[r2SCAN+D4] In4P3As, (11-20) surface slab, ~10 Å thick ({110} of the parent cubic lattice), outermost As replaced by N: ionization energy = 5.24 eV
[vdW-DF2] Pt2SSe3 (Pm), sheet, 1 layer (remark: doubtful): ionization energy = 6.20 eV